Computed values

RbSrCaCl5 (P21/c) | r2SCAN+rVV10 | ρ 3.06 g cm⁻³ | signed distance to the hull of all other phases (positive above) 20 meV/atom | atomisation energy per atom 4.18 eV per atom
Ba$_{2}$Be$_{2}$HfO$_{6}$ (R$\bar{3}$m) | r²SCAN | ρ 6.41 g cm⁻³ | signed distance to the hull of all other phases (positive above) 29 meV/atom | atomisation energy per atom 6.42 eV per atom